Calculations on Be2SiCN4 (I-4) with PET-OMAD-S+D3(BJ) (machine-learned potential) yield a mixing energy relative to BeCN2 and BeSiN2 in the I-42d structure of 72.53 meV atom⁻¹.